Relaxed structures from a DFT study of B on Ga's site next to interstitial N in GaN (P63mc)

They can include metastable forms, forms that only their symmetry keeps from distorting, and reference structures, such as a clean host or a free molecule. Many lattices were held, and may come from another functional. Learned potentials proposed many of the starting structures, and made any amorphous part.

A supercell with the defect (1 B, 35 Ga and 37 N atoms, net moment 1 μB), relaxed in r2SCAN:
73
Lattice="-7.9599 2.7574 5.1846 7.9599 -2.7574 5.1846 4.7759 8.2721 5.1846" pbc="T T T"
N -0.046 1.905 1.961
Ga -1.602 0.932 2.577
Ga 1.534 0.982 2.598
N 6.342 -1.824 4.545
N -1.5 0.89 4.536
N 1.619 0.941 4.544
N 4.774 0.942 4.543
N -3.181 3.645 4.536
N 0.009 3.684 4.564
N 3.232 3.727 4.572
Ga 4.733 -0.916 5.116
Ga -3.019 1.844 5.19
Ga 0.051 1.842 5.213
Ga 6.367 1.836 5.184
Ga 3.196 1.865 5.206
Ga -1.592 4.6 5.189
Ga 1.606 4.608 5.195
Ga 4.837 4.684 5.212
Ga 3.186 7.384 5.204
N 6.092 7.517 7.02
N 4.775 -0.911 7.083
N -3.162 1.851 7.117
N 6.346 1.86 7.137
N -1.596 4.596 7.141
N 1.591 4.581 7.146
N 7.969 4.565 7.124
N -0.011 7.338 7.079
N 3.111 7.368 7.145
N 0.015 1.82 7.172
N 3.154 1.82 7.174
N -4.789 4.597 7.156
N 4.764 4.615 7.156
Ga 7.832 6.507 7.488
Ga -1.601 0.917 7.791
Ga 4.768 0.912 7.762
Ga 7.941 0.958 7.791
Ga -3.193 3.682 7.779
Ga -0.001 3.668 7.782
Ga 3.183 3.663 7.794
Ga 6.357 3.693 7.778
Ga 9.567 3.682 7.786
Ga -4.768 6.441 7.799
Ga -1.592 6.442 7.763
Ga 1.564 6.421 7.763
Ga 4.698 6.461 7.784
Ga 1.58 0.863 7.852
N 7.926 6.452 9.595
N 0.259 9.035 9.572
N 0.005 3.659 9.735
N 6.361 3.672 9.727
N 9.576 3.684 9.729
N -1.571 6.449 9.721
N 1.659 6.353 9.72
N 4.776 6.41 9.729
N 3.19 3.587 9.752
N 1.508 0.709 9.856
N -3.043 9.369 9.854
Ga 7.959 4.623 10.296
Ga 6.372 7.353 10.323
Ga 3.145 1.728 10.397
Ga -0.028 1.822 10.39
Ga 1.619 4.531 10.386
Ga 4.767 4.577 10.388
Ga 0.076 7.198 10.38
Ga 3.212 7.329 10.388
B -1.851 10.258 10.547
N -0.56 9.5 10.557
N 1.596 4.593 12.337
N 3.208 7.348 12.347
N 6.373 7.349 12.29
N 4.774 4.627 12.358
Ga 7.965 6.426 12.838
Ga 4.82 6.472 13.034

A supercell with the defect (1 B, 35 Ga and 37 N atoms, net moment 1 μB), relaxed in HSE06:
73
Lattice="-7.9599 2.7574 5.1846 7.9599 -2.7574 5.1846 4.7759 8.2721 5.1846" pbc="T T T"
N -0.046 1.903 1.962
Ga -1.602 0.932 2.578
Ga 1.534 0.978 2.595
N 6.341 -1.823 4.546
N -1.503 0.892 4.538
N 1.617 0.941 4.543
N 4.773 0.941 4.543
N -3.181 3.645 4.538
N 0.009 3.685 4.564
N 3.231 3.727 4.572
Ga 4.733 -0.916 5.118
Ga -3.019 1.845 5.19
Ga 0.05 1.841 5.211
Ga 6.366 1.834 5.184
Ga 3.194 1.864 5.204
Ga -1.592 4.601 5.188
Ga 1.607 4.609 5.195
Ga 4.837 4.683 5.212
Ga 3.187 7.385 5.204
N 6.097 7.513 7.017
N 4.774 -0.911 7.086
N -3.161 1.851 7.116
N 6.347 1.858 7.138
N -1.596 4.596 7.142
N 1.591 4.581 7.146
N 7.968 4.565 7.122
N -0.011 7.338 7.081
N 3.113 7.369 7.146
N 0.015 1.82 7.172
N 3.155 1.819 7.174
N -4.789 4.597 7.157
N 4.764 4.614 7.157
Ga 7.836 6.504 7.488
Ga -1.601 0.917 7.791
Ga 4.768 0.912 7.763
Ga 7.943 0.955 7.79
Ga -3.193 3.682 7.778
Ga -0.001 3.667 7.782
Ga 3.182 3.662 7.793
Ga 6.356 3.691 7.777
Ga 9.567 3.682 7.785
Ga -4.768 6.442 7.798
Ga -1.591 6.441 7.763
Ga 1.566 6.421 7.762
Ga 4.7 6.462 7.78
Ga 1.58 0.862 7.85
N 7.926 6.452 9.602
N 0.253 9.038 9.573
N 0.005 3.658 9.736
N 6.361 3.672 9.728
N 9.577 3.685 9.729
N -1.571 6.448 9.723
N 1.656 6.354 9.722
N 4.775 6.412 9.728
N 3.188 3.589 9.752
N 1.507 0.709 9.858
N -3.044 9.37 9.855
Ga 7.96 4.622 10.297
Ga 6.371 7.353 10.323
Ga 3.146 1.729 10.398
Ga -0.029 1.821 10.39
Ga 1.618 4.532 10.385
Ga 4.768 4.578 10.386
Ga 0.074 7.197 10.38
Ga 3.212 7.329 10.386
N -0.559 9.502 10.549
B -1.853 10.259 10.547
N 1.596 4.594 12.338
N 3.208 7.349 12.347
N 6.374 7.349 12.292
N 4.775 4.626 12.359
Ga 7.965 6.425 12.838
Ga 4.82 6.473 13.031

A supercell with the defect (1 B, 35 Ga and 37 N atoms, net moment 1 μB), relaxed in PBEsol:
73
Lattice="-7.9599 2.7574 5.1846 7.9599 -2.7574 5.1846 4.7759 8.2721 5.1846" pbc="T T T"
N -0.047 1.906 1.961
Ga -1.602 0.932 2.577
Ga 1.533 0.982 2.598
N 6.341 -1.823 4.546
N -1.498 0.888 4.535
N 1.619 0.941 4.543
N 4.774 0.941 4.543
N -3.181 3.644 4.536
N 0.009 3.684 4.563
N 3.233 3.727 4.572
Ga 4.731 -0.917 5.116
Ga -3.012 1.845 5.192
Ga 0.052 1.841 5.213
Ga 6.366 1.836 5.185
Ga 3.196 1.865 5.206
Ga -1.592 4.6 5.189
Ga 1.607 4.608 5.195
Ga 4.837 4.686 5.212
Ga 3.186 7.384 5.204
N 6.085 7.521 7.013
N 4.774 -0.912 7.084
N -3.159 1.851 7.117
N 6.345 1.86 7.137
N -1.596 4.597 7.141
N 1.591 4.58 7.145
N 7.97 4.562 7.123
N -0.012 7.338 7.08
N 3.11 7.369 7.145
N 0.016 1.82 7.172
N 3.154 1.82 7.174
N -4.789 4.596 7.156
N 4.764 4.616 7.156
Ga 7.832 6.506 7.479
Ga -1.6 0.917 7.792
Ga 4.767 0.912 7.763
Ga 7.941 0.959 7.791
Ga -3.193 3.682 7.778
Ga -0.001 3.668 7.782
Ga 3.184 3.663 7.794
Ga 6.356 3.693 7.777
Ga 9.568 3.681 7.786
Ga -4.767 6.441 7.799
Ga -1.592 6.442 7.763
Ga 1.564 6.42 7.762
Ga 4.698 6.463 7.783
Ga 1.581 0.863 7.854
N 7.926 6.452 9.593
N 0.255 9.035 9.579
N 0.004 3.661 9.735
N 6.361 3.672 9.727
N 9.576 3.684 9.729
N -1.572 6.45 9.721
N 1.662 6.351 9.719
N 4.776 6.41 9.728
N 3.19 3.586 9.752
N 1.506 0.708 9.857
N -3.043 9.372 9.854
Ga 7.959 4.624 10.296
Ga 6.373 7.352 10.323
Ga 3.144 1.726 10.398
Ga -0.029 1.824 10.39
Ga 1.619 4.528 10.386
Ga 4.767 4.576 10.388
Ga 0.078 7.189 10.382
Ga 3.213 7.328 10.389
N -0.561 9.501 10.559
B -1.854 10.261 10.551
N 1.597 4.592 12.337
N 3.208 7.348 12.347
N 6.373 7.349 12.291
N 4.773 4.627 12.358
Ga 7.965 6.426 12.841
Ga 4.82 6.472 13.035

A supercell with the defect (1 B, 35 Ga and 37 N atoms, net moment 1 μB), relaxed in RPBE:
73
Lattice="-7.9599 2.7574 5.1846 7.9599 -2.7574 5.1846 4.7759 8.2721 5.1846" pbc="T T T"
N -0.048 1.908 1.962
Ga -1.603 0.933 2.577
Ga 1.533 0.983 2.598
N 6.341 -1.823 4.546
N -1.495 0.888 4.535
N 1.622 0.942 4.543
N 4.773 0.944 4.543
N -3.182 3.643 4.535
N 0.009 3.684 4.565
N 3.235 3.73 4.574
Ga 4.73 -0.916 5.113
Ga -3.014 1.843 5.194
Ga 0.053 1.842 5.215
Ga 6.367 1.837 5.184
Ga 3.197 1.868 5.208
Ga -1.594 4.6 5.189
Ga 1.607 4.608 5.196
Ga 4.84 4.69 5.211
Ga 3.188 7.383 5.204
N 6.086 7.521 7.008
N 4.774 -0.91 7.079
N -3.161 1.85 7.121
N 6.344 1.862 7.137
N -1.597 4.596 7.142
N 1.591 4.58 7.147
N 7.97 4.565 7.129
N -0.013 7.337 7.074
N 3.108 7.369 7.146
N 0.016 1.819 7.174
N 3.152 1.82 7.176
N -4.789 4.597 7.156
N 4.763 4.617 7.156
Ga 7.827 6.509 7.49
Ga -1.601 0.916 7.792
Ga 4.767 0.912 7.762
Ga 7.94 0.961 7.792
Ga -3.193 3.682 7.779
Ga -0.002 3.668 7.782
Ga 3.183 3.663 7.795
Ga 6.355 3.694 7.778
Ga 9.569 3.681 7.787
Ga -4.768 6.44 7.801
Ga -1.593 6.443 7.762
Ga 1.561 6.421 7.763
Ga 4.697 6.462 7.784
Ga 1.581 0.862 7.857
N 7.924 6.453 9.587
N 0.261 9.031 9.565
N 0.005 3.659 9.735
N 6.36 3.671 9.728
N 9.578 3.683 9.73
N 1.663 6.349 9.72
N 4.777 6.408 9.728
N -1.571 6.451 9.721
N 3.191 3.582 9.753
N 1.506 0.7 9.858
N -3.035 9.375 9.855
Ga 7.96 4.624 10.292
Ga 6.372 7.353 10.322
Ga 3.142 1.721 10.396
Ga -0.028 1.822 10.39
Ga 1.62 4.526 10.387
Ga 4.766 4.575 10.39
Ga 0.078 7.191 10.385
Ga 3.213 7.328 10.39
B -1.852 10.259 10.547
N -0.558 9.499 10.553
N 1.596 4.593 12.339
N 3.21 7.347 12.348
N 6.371 7.351 12.287
N 4.772 4.629 12.36
Ga 7.962 6.427 12.832
Ga 4.821 6.472 13.038
